Computed values

| compound | system | functional | remark | result |
|---|---|---|---|---|
| vacuum-separated ZrO₂ (100) slab containing 6 cation planes and constructed from the antipolar orthorhombic structure (space group Pbca) | Miller indices refer to a 10.1 × 5.3 × 5.1 Å cell, 2 O per 27 Å² cell on each surface replaced by 2 F each | r2SCAN+rVV10 | not checked against measurements | interlayer relaxation between cation layers 1 and 2 relative to the bulk (numbered from the surface, averaged over both faces) 10.0 %; interlayer relaxation between cation layers 2 and 3 relative to the bulk (numbered from the surface, averaged over both faces) -1.0 %; interlayer relaxation between cation layers 3 and 4 relative to the bulk (numbered from the surface, averaged over both faces) 1.7 % |
| a free-standing (100) film of 4 cation layers cut from polar orthorhombic (Pca21) HfO2 | polar axis c, in-plane lattice relaxed, with areas as cut, bare | r2SCAN+rVV10 | this method missed its lab check; the film left that phase as it relaxed, and what it became depends on the search | interlayer relaxation between cation layers 1 and 2 relative to the bulk (numbered from the surface, averaged over both faces) -6.8 %; interlayer relaxation between cation layers 2 and 3 relative to the bulk (numbered from the surface, averaged over both faces) 5.2 % |